Simulation summary

KH2PO2 (C2/c), (010) surface, ending in 2 H over K by DFT (r2SCAN) → shift of the outer H atoms toward the vacuum, relative to the slab midplane 0.07 Å
CaFe2O4-type BaLa2O4, V_{Ba} defect, optimal growth conditions for forming the defect by r²SCAN with HSE06 band edges → E_f(q = +1, EF = E_VBM) 2.53 eV, E_f(q = 0, EF = E_VBM) 2.95 eV, E_f(q = -2, EF = E_VBM) 4.63 eV
orthorhombic Fe7C3 (Pnma), dilute Sb solute by DFT (r2SCAN) (remark: it replaces C; with a chemical potential of 0.0 eV for the replaced atom) → impurity solution energy relative to its pure element 3.24 eV
Y2NiRu (001) (P4/mmm), top layer Ni, then Y and, on the other side, top layer Y, then Ru by DFT (r2SCAN) → surface energy averaged over both terminations 1.58 J/m2, tensile surface stress averaged over both faces and all in-plane directions -0.5 N/m
alpha-quartz SiO2 (P3221), Cr_{Si} defect by r²SCAN with HSE06 band edges → (+2/+1) defect level above the top of the valence band 0.60 eV, (+2/+1) defect level below the bottom of the conduction band 7.18 eV, (+1/0) defect level above the top of the valence band 2.11 eV, (+1/0) defect level below the bottom of the conduction band 5.67 eV, (0/-1) defect level above the top of the valence band 5.07 eV, (0/-1) defect level below the bottom of the conduction band 2.71 eV
TiO2, Mn_{i} migration, rutile, triply positive, unpaired electrons: 4 by CCSD(T) embedded in RPA+ (remark: this method missed its lab check) → diffusion barrier along [0 0 1] 0.57 eV
MgB9N (R-3m), P_{N} defect, optimal growth conditions for forming the defect by r²SCAN with HSE06 band edges → E_f(q = +1, EF = E_VBM) 1.73 eV, E_f(q = 0, EF = E_VBM) 1.85 eV, E_f(q = -1, EF = E_VBM) 4.64 eV
K6Si2O7 (P21/c), Cl_{O} defect, 4e (0.43, 0.66, 0.63) by r²SCAN with HSE06 band edges → spectral width of the emission at T = 300 K (h⁺ capture, initial q = 0) 0.98 eV
monoclinic HfO2 (P21/c), La_{Hf}–Ta_{Hf} center by hybrid DFT (HSE06) → total magnetization for charge state q = +1 1 μ_B, total magnetization for charge state q = 0 0 μ_B, total magnetization for charge state q = -1 1 μ_B, total magnetization for charge state q = -2 2 μ_B
TeSe (P1), V_{Se} defect, 1a site at (0.5, 0.23, 0.68) by r²SCAN+rVV10 with HSE06 band edges (remark: further charges may be stable) → spectral width of the emission at T = 300 K (h⁺ capture, initial q = -2) 0.16 eV
InGaZnO4 (P2/m), Si_{Ga}–V_{O} center, ordered alloy by hybrid DFT (HSE06) → metastable (+3/+2) defect level above the top of the valence band 2.68 eV, metastable (+3/+2) defect level below the bottom of the conduction band 0.30 eV, metastable (+2/+1) defect level above the top of the valence band 1.82 eV, metastable (+2/+1) defect level below the bottom of the conduction band 1.16 eV
CsSm(CO3)2 (C2/c), Ba_{Cs} defect, optimal growth conditions for forming the defect by r²SCAN with HSE06 band edges (remark: further charges may be stable) → midgap formation energy 0.44 eV